Computed values

[DFT (PBEsol)] intermetallic SrMg6Zn4 (space group P-6m2), neutral Mg-site vacancy (11-fold site), cell size N_atoms = 33: N(E) within ~0.4 eV of E_F = 0.413 states/eV per atom
[HISS] intermetallic TiRuRhIn (110) (space group F-43m), film thickness 6.6 Å (remark: doubtful: it includes the strain energy of another functional's geometry): specific surface energy = 2.39 J/m^2
[mBEEF] Mg5VO6 (space group C2/m), (010) surface, 13.4 Å film (remark: doubtful: it includes the strain energy of another functional's geometry): specific surface energy = 2.35 J/m^2
[DFT (PBEsol)] Cu2CrS4 (copper chromium sulfide), neutral Cr-site vacancy in a sheet, cell size N_atoms = 28: IP = 5.57 eV
[r2SCAN+D3(BJ)-ATM] YScO3 (yttrium scandium oxide) (space group R-3), (10-11) facet, film thickness 9.1 Å: electron affinity = 1.16 eV
[PBEsol+DMFT] Rb2NaRuF6 (space group Fm-3m), (110) surface, 6.0 Å film: largest local d moment surviving at long times in the paramagnet = 0.956 μB, maximum equal-time d-shell moment = 1.224 μB
[r2SCAN meta-GGA] intermetallic ZrTiCu (space group P4/nmm): formation enthalpy = -0.12 eV/atom
[r2SCAN meta-GGA] Mg3Ge2 (magnesium germanide) (space group P43212): N(E) within ~0.4 eV of E_F = 0.265 states/eV per atom
[PET-MAD-S 1.6+D3(BJ) (machine-learned potential)] Fr3KCl4 (space group Cmmm): Debye temperature from elastic constants = 94.29 K
[GAM] La2W2O9 (space group P-1), As substituting for W (5-fold site), 1 in 4: cell spin magnetic moment = 1 μB, largest on-site spin moment = 0.481 μB
[r2SCAN meta-GGA] HfFe4Ge6 (space group I-42m): mean atomic volume = 14.5 A^3/atom
[HSE06 hybrid DFT] Sn2Pb2SeTe3 (10-10) (space group R-3m), film thickness 5.1 Å: computed minimum direct band gap = 1.008 eV
[r2SCAN meta-GGA] Sc2IrBiO8 (scandium iridium bismuth oxide) (space group Cmmm), neutral antisite Ir on the Sc sublattice, cell size N_atoms = 24 (remark: not the ground state; doubtful: the moment doesn't fit the electron count, so bands are partly filled on this k-mesh): computed largest energy gap near the Fermi level = 0.306 eV, computed E_LUMO − E_HOMO = 0.000 eV
[HSE12] intermetallic Ba3Pd2Ga2 (100) (space group Immm), film thickness 10.9 Å (remark: doubtful: it includes the strain energy of another functional's geometry): specific surface energy = 0.55 J/m^2
[r2SCAN meta-GGA] Au8AgCuBa4Sb6 (space group I-42m): formation enthalpy = -0.64 eV/atom
[rVV10] CaGe3S4 (space group Pm): length of lattice vector a = 4.077 Å, b = 3.890 Å, cell parameter along the c axis = 11.30 Å